At the MACE-MPA-0 (machine-learned potential) level, Si5C2Ge3 in R3m (at 4 GPa) (remark: doubtful: it relaxed to a cell whose proportions differ from the given one's by over 8%; without LO-TO splitting) shows a top optical phonon of 691 cm⁻¹. According to r2SCAN meta-GGA, Zr2P2O in C2/m, no. 12 (under biaxial strain of -3% in the (100) plane, other dimensions fixed) has a lowest optical phonon at the zone centre (negative if imaginary) of 111.9 cm⁻¹. According to PET-OMat-S (machine-learned potential), Ru6ZnSi in P4/mmm, no. 123 (remark: without LO-TO splitting) has a top optical phonon of 262 cm⁻¹. At the SevenNet-0 (machine-learned potential) level, MgHg2Zn3S6 in Cm shows a shear modulus (Hill average) of 21.07 GPa, a Young's modulus (Hill average) of 56.21 GPa, a Poisson's ratio (Hill average) of 0.334, a longitudinal speed of sound in a polycrystal of 4.144 km/s, a transverse speed of sound in a polycrystal of 2.069 km/s and an elastic Debye temperature of 243.4 K. At the HSE06 hybrid DFT level, CrB-type niobium monoboride in Cmcm, no. 63 (remark: without LO-TO splitting) shows a top optical phonon of 613 cm⁻¹. At the r²SCAN+rVV10 level, nickel germanate in Fd-3m, no. 227 (at p = 12 GPa) shows a net moment of 0.57 μB per atom. At the PET-OMat-S (machine-learned potential) level, CsRb2NbSe3Te in Cm (+3% uniaxial strain along [010], other dimensions held) shows a lowest optical phonon at the zone centre (negative if imaginary) of 26.79 cm⁻¹. According to DFT-LDA, CsRbHgGeSe4 in I222, no. 23 has a mean electron mass of 0.45 electron masses.